Simulation summary

crystal & system & functional & remark & highest harmonic vibrational frequency of the defect atoms (host fixed) [cm⁻¹] & Bader effective charge of that F [e] \\
\hline
F_i in a-Ga-Zn-O (Ga:Zn = 1:5) & charge -1, as a fluoride ion, with F bonded to Zn at 1.93 Å, Zn at 1.99 Å & r²SCAN & a learned potential made the glass & 468 & -0.80 \\